formula, case, method, remark, result
"model native oxide of Mo: a-MoO3, 4.1 OH nm⁻²", "reaction [C4H9O3P]H* + Hf(NMe2)4 → [C4H9O3P]Hf(NMe2)3* + HNMe2 (Hf(NMe2)4 = tetrakis(dimethylamido)hafnium) at a full inhibitor layer of butylphosphonic acid (bound by BuPO3H2 + OH* → PC4H10O3* + H2O; 3.4 per nm²), less one molecule per cell,, supercell area of 1.46 nm²", optB88-vdW//r²SCAN+rVV10, "not checked against measurements; may be too low, as electrons probably enter the slab's coarsely sampled conduction band; one patch of a glass that a learned potential made; the reference layer relaxed to a lower form", reaction energy from the separated reactants to the adsorbed products -3.37 eV
clean (110) surface of tungsten, "dicarbonyl(methylcyclopentadienyl)(nitrosyl)molybdenum adsorbed on a full inhibitor layer of aniline (bound by aniline → C6H6N* + ½ H2; 2.7 per nm²), less one molecule per cell,, 1.48 nm² periodic slab, gas held at 10 Pa", transition-state theory on r²SCAN+rVV10, not checked against measurements; with estimated vibrations, "log10 of the equilibrium site occupancy (fraction of sites) by the intact molecule at 250 °C, neglecting reactions -6.2"
bare TiN(100) slab, "reaction Y(MeCp)3 → Y(MeCp)2* + MeCp* (Y(MeCp)3 = tris(methylcyclopentadienyl)yttrium), supercell area of 1.16 nm²", r²SCAN+rVV10, crowded by its periodic images, smallest of the 5 scissile yttrium–carbon bond distances at the transition state 3.11 Å; longest of the 5 scissile Y–C bond lengths in the TS geometry 5.12 Å; lower bound on ν_imag of the transition state 31 1/cm
clean (111) surface of copper, "reaction AlEt3 → C6H14Al* + H* (by C-H scission; AlEt3 = triethylaluminium) at a full inhibitor layer of butanethiol (bound by BuSH → C4H9S* + ½ H2; 6.1 per nm²), supercell area of 1.48 nm²", rev-vdW-DF2//r²SCAN+rVV10, "not checked against measurements; a surface atom is drawn up, over an unknown barrier; from a constrained structure, not a true saddle", "TS energy relative to separated reactants 2.61 eV; E_TS − E_IS, with the adsorbed state as initial state (IS) 3.07 eV; ΔE_TS = E_TS(with inhibitor) − E_TS(without inhibitor), best site on each surface 2.69 eV"
(101) face of α-cristobalite (SiO2) bearing 4.9 silicon–hydrogen bonds per square nanometer, "reaction Mo(CO)6 → Mo(CO)5* + CO, supercell area of 1.63 nm²", HSE06-D3(BJ)//r²SCAN+rVV10, r2SCAN+rVV10 missed its lab check on barriers; a lower path may exist; the saddle may be that of another motion, "E_TS − E_IS, with the adsorbed state as initial state (IS) 1.53 eV; TS energy relative to separated reactants 1.03 eV"
"(0001) surface of wurtzite CoO bearing 5.7 bridging OH groups per square nanometre, representing cobalt native oxide", "reaction Ru(tmm)(CO)3 → C7H5O3Ru* + H* (by C-H scission, and then H2O leaves to the gas; Ru(tmm)(CO)3 = tricarbonyl(trimethylenemethane)ruthenium) at a full inhibitor layer of butylphosphonic acid (bound by BuPO3H2 → PC4H10O3* + H*; 2.8 per nm²), supercell area of 1.40 nm²", r²SCAN+rVV10, not checked against measurements, reaction energy from the separated reactants to the adsorbed products 1.77 eV; net reaction energy with reactants and products at infinite separation 2.65 eV
clean (110) surface of molybdenum, "reaction InCp → In* + C5H5* (InCp = (cyclopentadienyl)indium) at a full inhibitor layer of aniline (bound by aniline → C6H6N* + ½ H2; 2.6 per nm²), less one molecule per cell,, 1.54 nm² periodic slab, gas held at 10 Pa", transition-state theory on r²SCAN+rVV10, not checked against measurements; with estimated vibrations, "activation energy for reaction out of the adsorbed state from the Arrhenius equation at 250 °C 0.36 eV; log10 A (s⁻¹), reaction from the adsorbed state, 250 °C 13.1; log10[k(250 °C)/s⁻¹] for the adsorbed precursor state reacting 9.6; log10(k_rev/s⁻¹) at 250 °C 7.6; log10 of the one-way (forward) rate per site in s⁻¹ at 250 °C, with no reverse reaction 4.2"
amorphous HfO2 surface with an OH density of 6.7 nm⁻², "reaction Hf(NMe2)4 → HfC8H24N4(H)* (in which the surface's O-H bond parts, with what it took from the surface in brackets; Hf(NMe2)4 = tetrakis(dimethylamido)hafnium) at a full inhibitor layer of p-toluidine (bound by toluidine + OH* → C7H8N* + H2O; 4.2 per nm²), supercell area of 1.19 nm²", r²SCAN+rVV10, "not checked against measurements; a product has no bond to the surface, and might desorb; one patch of a glass that a learned potential made; other bonds change too", reaction energy from the separated reactants to the adsorbed products 0.62 eV